[r2SCAN+rVV10] P63/mmc WSe2(0001) on R-3m GeSb2Te4(0001): work of separation = 0.282 J/m², shortest distance across = 3.59 Å, interface dipole = -0.0138 eV